DFT results

## ordered Cs0.5Rb0.5Se (space group Pmc21)
GGA-PBEsol results
remark: without LO-TO splitting
maximum zone-center phonon frequency (no LO-TO splitting): 251 cm-1

## tetragonal double perovskite Sr2CdWO6, P = 6 GPa
r²SCAN results
unit-cell edge length a: 5.631 Å
c lattice constant: 8.259 Å
theoretical density: 7.196 g/cc
mean distance to the closest neighbouring atom: 2.063 Å
average Sr-site bond length (12 nearest neighbors): 2.872 Å

## CaAuMnSi2 (space group I-4m2)
MACE-MPA-0 (machine-learned potential) results
bulk elastic modulus: 79 GPa

## Zr3MoSi2Ge2 (space group Pmm2)
GGA-PBEsol results
theoretical density: 6.835 g/cc
mean distance to the closest neighbouring atom: 2.660 Å
unit-cell edge length a: 3.760 Å
unit cell dimension b: 7.552 Å
c lattice constant: 4.887 Å
average Zr-site bond length (12 nearest neighbors): 2.961 Å

## Ti3WRu4 (space group Pmmm)
r²SCAN results
mean atomic volume: 14.5 Å3/atom

## Mg3ZnS2Se2 (space group C2)
r²SCAN results
mean atomic volume: 23.6 Å3/atom

## LaNiO2 (space group P4/mmm)
LDA (VWN) results
density of electronic states g(E) within roughly 0.2 eV on either side of the Fermi level: 0.309 states/eV per atom
Fermi velocity averaged over the Fermi surface: 4.903 10⁵ m/s
largest local spin magnetic moment μ_spin: 0.000 μ_B

## Al2S2Te (space group I41md)
r²SCAN results
formation energy: -1.05 eV/atom